{"formula": "GaLu3O6 (gallium lutetium oxide)", "sg": "R3", "xc": "MACE-MPA-0 (machine-learned potential)", "bulk modulus [GPa]": 158}
{"formula": "TaNbC2 (tantalum niobium carbide)", "sg": "P-6m2", "xc": "LDA", "bulk modulus [GPa]": 310}
{"formula": "K2NiF4-type Ba2ZrO4", "xc": "rigid-ion Morse (force field)", "bulk modulus [GPa]": 111}
{"formula": "Ga3PAs2", "sg": "I-4m2", "xc": "LDA", "bulk modulus [GPa]": 79}
{"formula": "Ga5AlAs5Bi", "sg": "P3m1", "xc": "GFN1-xTB (tight binding)", "bulk modulus [GPa]": 51}
{"formula": "In2AlSbAs2", "sg": "I-4m2", "xc": "PBE", "bulk modulus [GPa]": 49}
{"formula": "SnGeSi2O8", "sg": "Pmmm", "xc": "PBE", "bulk modulus [GPa]": 220}
{"formula": "PdRu intermetallic", "sg": "P4/mmm", "case": "at the lattice parameters of NiRu", "xc": "PBE", "bulk modulus [GPa]": 492}
{"formula": "B6N5P", "sg": "P-6m2", "xc": "GFN1-xTB (tight binding)", "bulk modulus [GPa]": 119}
{"formula": "RbNbSe3 (rubidium niobium selenide)", "sg": "Amm2", "xc": "SevenNet-l3i5 (machine-learned potential)", "bulk modulus [GPa]": 44}
{"formula": "Ba3ZrHf2O9", "sg": "P4/mmm", "xc": "SevenNet-0 (machine-learned potential)", "bulk modulus [GPa]": 159}
{"formula": "PtAu intermetallic", "sg": "P4/mmm", "xc": "EAM (force field)", "remark": "doubtful: it relaxed to a cell whose proportions differ from the given one's by over 8%", "bulk modulus [GPa]": 216}
{"formula": "GeC3", "sg": "P-4m2", "xc": "GFN1-xTB (tight binding)", "bulk modulus [GPa]": 291}
{"formula": "Pt3Cd3ZnSn intermetallic", "sg": "Pmm2", "xc": "PET-OMat-S (machine-learned potential)", "bulk modulus [GPa]": 76}
{"formula": "Al2TeSe", "sg": "P63mc", "xc": "r2SCAN+D3(BJ)", "bulk modulus [GPa]": 28}
{"formula": "CsRbMnH6 (cesium rubidium manganese hydride)", "sg": "F-43m", "xc": "PBEsol", "bulk modulus [GPa]": 14}
{"formula": "gold (Au)", "sg": "Fm-3m", "xc": "RPBE", "bulk modulus [GPa]": 122, "experiment": "bulk modulus = 167 GPa (fcc, commercial purity)"}
{"formula": "SiGe", "sg": "Cm", "xc": "SevenNet-l3i5 (machine-learned potential)", "bulk modulus [GPa]": 78}
{"formula": "fcc platinum", "xc": "r²SCAN", "bulk modulus [GPa]": 274, "experiment": "bulk modulus = 276.4 GPa (300 K)"}
{"formula": "Cd2SeTe", "sg": "P3m1", "xc": "BLYP", "bulk modulus [GPa]": 35}
{"formula": "Cd2BeSe3 (cadmium beryllium selenide)", "sg": "P3m1", "xc": "PBEsol", "bulk modulus [GPa]": 56}
{"formula": "VTiGeSi3", "sg": "C2", "xc": "PET-MAD-S 1.6 (machine-learned potential)", "bulk modulus [GPa]": 144}
{"formula": "Sr2TiNbO6", "sg": "P4/mmm", "xc": "MACE-MPA-0 (machine-learned potential)", "bulk modulus [GPa]": 168}
{"formula": "Mn2NiSn intermetallic", "sg": "Ama2", "xc": "PET-OMat-S (machine-learned potential)", "bulk modulus [GPa]": 67}
{"formula": "Al6PAs3Sb2", "sg": "P3m1", "xc": "PBE", "bulk modulus [GPa]": 61}
{"formula": "MgCuSSe", "sg": "P3m1", "xc": "MACE-MPA-0 (machine-learned potential)", "bulk modulus [GPa]": 54}
{"formula": "Ga3P2As", "sg": "Imm2", "xc": "GFN1-xTB (tight binding)", "bulk modulus [GPa]": 65}
{"formula": "TaNb3As2Bi2", "sg": "Pmm2", "xc": "SevenNet-l3i5 (machine-learned potential)", "remark": "doubtful: it relaxed to a cell whose proportions differ from the given one's by over 8%", "bulk modulus [GPa]": 146}
{"formula": "Ba2ZrFeO6 (barium zirconium iron oxide)", "sg": "Fm-3m", "xc": "MACE-MPA-0 (machine-learned potential)", "bulk modulus [GPa]": 116}
{"formula": "TiTa2C2Si", "sg": "P-3m1", "xc": "MACE-MPA-0 (machine-learned potential)", "bulk modulus [GPa]": 185}
{"formula": "zinc-blende ZnS", "sg": "F-43m", "xc": "r²SCAN", "bulk modulus [GPa]": 77, "experiment": "bulk modulus = 77.6 GPa (zincblende)"}
{"formula": "Sc4GeO8", "sg": "C2/m", "xc": "MACE-MPA-0 (machine-learned potential)", "bulk modulus [GPa]": 116}